- CsY$_2$TlS$_4$ [P-6m2]: DFT-LDA computed lowest direct bandgap 2.413 eV
- RhSBr [P3m1]: DFT-LDA elastic stiffness coefficient c$_{33}$ 30.59 GPa, elastic stiffness coefficient c$_{44}$ 8.52 GPa, ν (Hill average) 0.293